At the hybrid DFT (HSE06) level, KCd₂InTeSe₃ (space group Cm) (remark: doubtful: the cell and its end members may not have kept one structure) shows a mixing enthalpy with respect to I4̄2m KCd₂InSe₄ and I4̄2m KCd₂InTe₄ of -0.172 meV per atom.

At the DFT (LDA) level, KCd₂InTe₂Se₂ (space group Fmm2) (remark: doubtful: it includes the strain energy of another functional's geometry) shows a mixing enthalpy with respect to I4̄2m KCd₂InSe₄ and I4̄2m KCd₂InTe₄ of -12.29 meV per atom.